Computed values

Formula & Method & Static relative permittivity \\
\hline
half-Heusler LuNiSb & r²SCAN & 20 \\